Ga1 Hf1 Ta1 (space group Fmmm, no. 69)
functional: r²SCAN
quadrupole coupling size (Ta): 356 MHz
highest NQR line (Ta): 74.9 MHz
field gradient Vzz (Ga): 6.53 ×10²¹ V/m²
field gradient's asymmetry (Ga): 0.08
quadrupole coupling size (Ga): 27.0 MHz
highest NQR line (Ga): 13.5 MHz

La2 Mn1 N3 (space group Immm, no. 71)
functional: r²SCAN
hole mass (along c): 1.0 m_e
hole mass (along a): 1.5 m_e
hole mass (along b): 1.8 m_e

Ba2 Np1 O6 Pt1 (space group C2/m, no. 12)
functional: r2SCAN+U
field gradient Vzz (Ba): -10.3 ×10²¹ V/m²
field gradient's asymmetry (Ba): 0.24
quadrupole coupling size (Ba): 58.6 MHz
highest NQR line (Ba): 29.6 MHz

Ta1 W1 (space group C2/m, no. 12)
functional: r²SCAN
states at Fermi level with spin-orbit coupling: 0.64 per eV per atom
cohesive energy with spin-orbit coupling: 7.63 eV/atom

Ga1 Pd2 Pt6 (space group P4_2/mnm, no. 136)
functional: r²SCAN
plasma frequency: 4.64 eV
rms Fermi velocity: 3.51 ×10⁵ m/s
resistivity times mean free path: 9.34 ×10⁻¹⁶ Ω m²
lowest plasma frequency: 4.54 eV
highest plasma frequency: 4.69 eV
resistivity times mean free path along best axis: 8.97 ×10⁻¹⁶ Ω m²

Ca1 O4 Pd3 (space group Pm-3n, no. 223)
functional: r²SCAN
states at the Fermi level per eV per atom of its element (Ca 3d): 0.003
states at the Fermi level per eV per atom of its element (Pd 4d): 0.26
states at the Fermi level per eV per atom of its element (O 2p): 0.048

Bi2 Cd1 Li2 Mg1 (space group P-4m2, no. 115)
functional: r2SCAN+rVV10
hole mass (in the ab plane): 0.30 m_e
hole mass (along c): 0.34 m_e

F3 In1 Sn1 (space group Cmcm, no. 63)
functional: r2SCAN+rVV10
gap slope with pressure: -382 meV/GPa
computed gap slope with log volume: 6.12 eV
computed least direct gap slope with log volume: 6.88 eV
hydrostatic bulk modulus: 16.0 GPa